Q: What does hybrid DFT (HSE06) give for an O vacancy adjacent to a W substitutional on Hf in m-HfO<sub>2</sub> (charge +1, spin 1/2, on the O site with 4 Hf at a mean 2.20 Å, about C1 symmetry, nucleus: W with 6 O at 1.94 to 2.21 Å, part of the defect and with the most spin) (remark: transition-metal guests' couplings missed their lab check; much of the isotropic part may be the PAW potential's error; the PAW potential made test molecules' isotropic parts too large; the orbital term is left out, and may be large; the isotropic part lacks core polarization; in a test radical the isotropic part was over 25% off the all-electron value)?
A: The smallest-magnitude principal value of A(¹⁸³W) is -97.0 MHz, the ¹⁸³W hyperfine tensor principal value of intermediate magnitude is -129 MHz and the A(¹⁸³W) principal value (largest in magnitude) is -208 MHz.